{"formula": "Mo substituting for Al at the Σ3 (112)[1-10] symmetric tilt grain boundary in CsCl-type IrAl", "case": "one solute atom per 0.88 nm²", "xc": "DFT (r2SCAN)", "remark": "not checked against measurements", "energy change on moving the solute from a substitutional site in bulk IrAl to the most stable segregation site [eV]": -0.88}